Compound & Case & Functional & Remark & Spin-state energy of the triplet with respect to the singlet [kJ mol⁻¹] \\
\hline
gaseous Cu(CH3N(CH3)CH2CH(CH2)O)(dmap) & dmap: 1-dimethylamino-2-propoxide & PBE0-D3(BJ)//ωB97X-D3(BJ) & a species has a lower, rearranged form & 19.5 \\
gaseous Ru(C2H5)Cl3 & - & ωB97M-V//ωB97X-D3(BJ) & a ground state's spin is unsure & 4.6 \\
gaseous Ni(CH3N(CH3)NH)Cp & - & PBE0-D3(BJ)//ωB97X-D3(BJ) & - & 14.4 \\